First-principles data

1. MgThI<sub>4</sub>Br<sub>2</sub> (C2/m): HSE06+D3(BJ) hole mass (harmonic mean over directions) 1.400 m_e, shear modulus (Hill average) 7.76 GPa, Young's modulus (Hill average) 19.55 GPa, highest zone-centre vibration of the computed cell 281.4 cm⁻¹, energy of mixing from MgThI6 and MgThBr6 in the P-31m structure 3.208 meV/atom, Poisson's ratio (Hill average) 0.261
2. AgScPbO<sub>4</sub> (I-4): r2SCAN meta-GGA (remark: doubtful) hole mass (harmonic mean over directions) 3.614 m_e
3. GdSeF (P4/nmm): GGA-PBEsol hole mass (harmonic mean over directions) 0.385 m_e, shear modulus (Hill average) 51.26 GPa, Young's modulus (Hill average) 131.0 GPa, elastic constant C11 159.3 GPa, elastic constant C12 69.10 GPa, elastic constant C13 70.69 GPa
4. Li<sub>2</sub>ThSnSe<sub>4</sub> (P2/m): rVV10 (remark: doubtful) hole mass (harmonic mean over directions) 0.537 m_e